{"compound": "GaAs", "space_group": "F-43m", "system": "interstitial Ni at the perfect screw dislocation, Burgers vector 1/2⟨110⟩, line along ⟨110⟩, core structure: glide set, reconstructed with a double period, one defect per 16.0 Å of line", "method": "HSE06 on r2SCAN geometries", "remark": "not checked against measurements", "most stable charge state at the dislocation core with the Fermi level at mid-gap [e]": 0.00, "stable q (bulk site, EF − EV = Eg/2) [e]": 0.00, "(+1/0) transition level above the bulk valence band maximum for the defect in bulk material [eV]": 0.60}